Computed values

We ran DFT-r2SCAN on an O atom (bonded to 1 In and 2 Ga; 3.82 Å from the defect) at interstitial H (charge +1; as a hydroxyl; nearest metals Ga at 2.4 Å, In at 2.6 Å, Zn at 3.2 Å, Zn at 3.4 Å and Ga at 3.8 Å) in reduced-density amorphous InGaZnO4 (ρ = 5.24 g cm⁻³) (remark: such values missed their lab check; a learned potential made the glass; the structure isn't a minimum in HSE06) and found that its electric quadrupole coupling constant C_Q of the O-17 nucleus is 6.26 MHz and its EFG tensor asymmetry is 0.44.